uncoated AlN(10-10) substrate, ordered monolayer of the carboxylic acid C5H10O2 (R-COOH → RCOO* + H*, R = butyl, H* on a surface anion), 2-molecule cell, 4.32 molecules/nm² by BEEF-vdW on rev-vdW-DF2 geometries (remark: not checked against measurements) => average reaction energy per adsorbate (uncoated surface and gas as reference, negative = favourable) -4.07 eV
HfO2(-111) (monoclinic, hydroxylated, terminal OH 2.3/nm², bridging OH 2.3/nm²), band of the O-H stretch of hydrogen-bonded OH bonded to two Hf (the higher in wavenumber of 2 such; one mode per cell) at the reacting site after the step O-H* + MoOCl4 → O-MoOCl3* + HCl, 1.3 nm² surface cell by r²SCAN+rVV10 (remark: such values missed their lab check in r2SCAN+rVV10; other bonds also changed, which the equation doesn't show; the product may have lower forms) => ν̃_harm 3447 cm^-1, vibrational wavenumber in the harmonic approximation with hydrogen exchanged for deuterium 2511 cm^-1
O2 as a molecular interstitial in a low-density model of amorphous InGaZnO4 at 4.75 g/cm³, mean across sites adjacent to voids by HSE06 (relaxed in HSE06) (remark: a learned potential made the glass; not checked against measurements, and a related check on crystals missed) => (-/2-) CTL below the CBM 0.03 eV
the reaction Co(EtCp)2(g) + 5/3 (CH3)2NNH2(g) → Co(s) + 7 C2H4(g) + 10/3 HCN(g) by rev-vdW-DF2 (remark: this method missed its lab check, putting depositions too far uphill) => reaction energy (electronic) 7.00 eV, ΔG at 200 °C with each gas at 1 bar 0.18 eV, ΔG at 300 °C with each gas at 1 bar -1.08 eV, ΔG at 400 °C with each gas at 1 bar -2.33 eV
fluorine substituting for oxygen in amorphous gallium zinc oxide with Ga:Zn = 2:1, O site, d(Ga–O) = 1.89, 1.93, 1.96 Å in the defect-free cell by HSE06 (relaxed in HSE06) (remark: a learned potential made the glass; not checked against measurements; one site in one model; one of its charges may have a lower form; includes a lasting rearrangement of the glass) => (+/-) CTL below the CBM -0.01 eV
a-In–Ga–Zn–O with cation ratio In:Ga:Zn = 2:3:1, Ga atom (bonded to 5 O; 3.35 Å from the defect) at interstitial H (charge +1; as a hydroxyl; nearest metals Zn at 2.5 Å, In at 2.7 Å, Zn at 2.7 Å, In at 2.8 Å and Ga at 3.1 Å) by r2SCAN (remark: such values missed their lab check; a learned potential made the glass; includes a lasting rearrangement of the glass) => C_Q(⁷¹Ga) -12.6 MHz, quadrupolar asymmetry parameter ηQ 0.51
indium(III) arsenide (InAs) (No. 216), (111)[11-2] shear at a constant hydrostatic pressure of 4 GPa, other stress components relaxed, stress and strain relative to the hydrostatic state by r2SCAN => relative volume change at 21% shear strain -1.5 %, relative volume change at 24.5% shear strain -2.0 %, relative volume change at 28% shear strain -2.7 %, relative volume change at 31.5% shear strain -3.4 %, relative volume change at 35% shear strain -4.3 %, relative volume change at 38.5% shear strain -5.3 %
TiN(001)/m-ZrO2(010)/TiN(001) stack with 5.5 extra O atoms per nm², Ti atom (bonded to 4 O at 1.75 to 2.09 Å and 2 N at 2.13 to 2.27 Å; bonded to the added O; 1.2 Å outside the electrode's outer plane) at interstitial O (2.5 Å into the monoclinic ZrO2(010) from the electrode's outer plane) in a stack by PBEsol ΔSCF on r²SCAN geometries (remark: atoms' shifts narrowly missed their lab check; one small model of the interface; includes a wider rearrangement of the stack; atoms move off their sites) => Ti 2p3/2 BE (vs. EF, calibrated to one measured line) 456.64 eV, Ti 2p core-level shift relative to the mean binding energy inside the defect-free electrode 1.15 eV, initial-state term of the Ti 2p XPS chemical shift, measured from the mean peak position within the electrode of the model without the defect 0.75 eV, contribution of final-state effects to the titanium 2p XPS shift from the mean peak position inside the electrode of the defect-free system 0.40 eV
pristine Rh(111), band of the W-Cl stretch of Cl bonded to W (one mode per cell) at the reacting site after the step WCl5 → WCl4* + Cl*, 1.0 nm² surface cell by r²SCAN+rVV10 (remark: not checked against measurements; the product may have lower forms) => absolute IR intensity A per cell (E-field perpendicular to the surface) 18 km/mol
substitutional Mo on the Ta site 0.6 Å below the N-terminated ε-TaN(10-11) surface by rev-vdW-DF2 (remark: this method missed its lab check on pure metals) => substitution energy E_sub (Mo on the Ta site, elemental solid reference states) 1.05 eV, E_segr from a like site at 3.7 Å depth to this site (negative if exothermic) -0.96 eV
(2×1)-reconstructed silicon (100) surface with one chlorine atom bonded to each dimer atom, recoil ejection of Si from the surface, 0 K, 1.18 nm² cell, Si kicked outward along the normal, 4 Si-Si bonds to the surface, 3.15 Å below the topmost atom by r²SCAN molecular dynamics (remark: not checked against measurements) => outward kinetic energy of escaped silicon (estimated, 13.44 eV recoil) 0.14 eV, outward kinetic energy of escaped silicon (estimated, 13.87 eV recoil) 0.40 eV, outward kinetic energy of escaped silicon (estimated, 15.1 eV recoil) 1.37 eV, outward kinetic energy of escaped silicon (estimated, 15.93 eV recoil) 1.76 eV
amorphous Si2N2O surface with 1.7 NH2/nm², 3.4 OH/nm² and 3.4 NH/nm², etch step (*NH)2(*O)Si(OH) + HF(g) + NH3(g) → (*NH)2SiF(OH) + *OH + NH3(g) (HF breaking the Si-O back bond, with NH3 as the proton's relay), Si site, starting coordination 2 O (1.62, 1.66 Å) + 2 N (1.70, 1.73 Å), rupture of the 1.66 Å bond, lateral cell area 1.18 nm² by r²SCAN+rVV10 (remark: its edge-sharing tetrahedra may be unusually reactive; one patch of a glass that a learned potential made; one site of one small amorphous model; the surface is metastable, as it has a lower form) => ZPE correction to the reaction energy (separated reactants → separated products) 0.09 eV
the gas-phase ligand exchange GeH3Cl + SiH4 → GeH4 + SiH3Cl by transition-state theory with Eckart tunneling on PBE0-D3(BJ)//ωB97X-D3(BJ) (remark: not checked against measurements) => log10 of the high-pressure-limit rate constant (cm³ molecule⁻¹ s⁻¹) at 100 °C -36.4, log10 of the high-pressure-limit rate constant (cm³ molecule⁻¹ s⁻¹) at 200 °C -31.3, log10 of the high-pressure-limit rate constant (cm³ molecule⁻¹ s⁻¹) at 300 °C -27.8, log10 of the high-pressure-limit rate constant (cm³ molecule⁻¹ s⁻¹) at 400 °C -25.4
magnesium diffusion along the Σ=5 (001) twist boundary of face-centred cubic Cu by r2SCAN (remark: this method missed its lab check; may depend on the cell's width) => migration energy of the Mg–vacancy pair on Cu sites along [310] 0.62 eV, migration energy of the Mg–vacancy pair on Cu sites along [-130] 0.85 eV
Ga-Zn-O in the amorphous phase (Ga:Zn at. ratio 1:2), O atom (neighbours Ga at 1.89 Å (which has 5 O), Zn at 1.96 Å (3 O), Zn at 1.97 Å (4 O), Zn at 2.02 Å (4 O); 2.76 Å from the defect) at an O vacancy holding one H (charge +1; as H on metal; the missing O was bonded to 1 Ga and 2 Zn; nearest metals Ga at 1.7 Å, Zn at 1.9 Å, Zn at 3.3 Å, Zn at 3.3 Å and Ga at 3.3 Å) by HSE06 ΔSCF on r²SCAN geometries (remark: not checked against measurements; a learned potential made the glass; without the cell's charged background, about 0.2 eV higher per unit of positive charge) => O 1s chemical shift in binding energy, referenced to the average of all O sites in the defect-free film 0.05 eV
a shorted capacitor of polar (Pca21) ZrO2 (111) between Ru(0001) electrodes, 6 cation planes thick, hcp Ru strained to fit the film, abrupt single-domain model, polarization counted from cubic fluorite, with 1/2 O removed for each outermost cation at its top interface, polarized toward the top interface by PBEsol with a finer k-mesh on r²SCAN+rVV10 geometries (remark: not checked against measurements; includes any change in the interface's reconstruction) => uncorrected oxygen removal energy at the stoichiometric interface with respect to O2 at 0 K 3.46 eV per O removed